HSE run on Ag2CdO4 (space group I41/a), Cd vacancy finished: trap level Et − Ev (-1/0) = 0.91 eV, trap depth Ec − Et (-1/0) = 1.24 eV, trap level Et − Ev (-2/-1) = 1.11 eV, trap depth Ec − Et (-2/-1) = 1.05 eV
r²SCAN run on ZnMgO (Zn content 86.7%) (space group P63mc), random solid solution finished: mixing enthalpy = -1.9 meV atom⁻¹, regular-solution interaction parameter = -0.032 eV per shared site, mass density = 5.34 g cm⁻³, departure of the cell volume from Vegard's law (positive if larger) = 0.0 %
HSE run on Cu2Ga2Te3Se (space group C2), (110) surface, ending in Se over Ga, from the bulk band edges finished: CBM depth below vacuum = 4.06 eV
HSE run on RbTbS2 (space group R-3m), (10-14) surface, ending in S over RbTb, from the bulk band edges (remark: 4f levels left out) finished: CBM depth below vacuum = 2.05 eV